Simulation summary

Task: estimate the r2SCAN result for RbVBr6 (C2/m, monoclinic) (remark: without LO-TO splitting).
Answer: top zone-centre optical mode 241 cm-1